Calculated properties

HSE06 on r2SCAN+rVV10 geometries gives rutile TiO2 with 2 Er for Ti and 1 O vacancy in 8 formula units (lowest arrangement found, stress-free, space group Imm2) (remark: not checked against measurements; 4f levels left out) a calculated band gap of 4.2 eV. DFT (r2SCAN) gives an O atom (bonded to 1 In, 1 Ga and 2 Zn; 3.80 Å from the defect) at interstitial H (charge -1; as a hydroxyl; nearest metals Ga at 2.3 Å, Ga at 2.4 Å, Zn at 2.4 Å, In at 2.6 Å and Zn at 2.7 Å) in am-InGaZnO₄ (remark: such values missed their lab check; a learned potential made the glass; it may ionize in a larger cell; metals trap two of the electrons, and in HSE06 such forms are almost never as stable as charge +1; includes a lasting rearrangement of the glass; the sign means little, as η is near 1) a C_Q(¹⁷O) of 2.39 MHz and a quadrupolar asymmetry parameter ηQ of 0.93.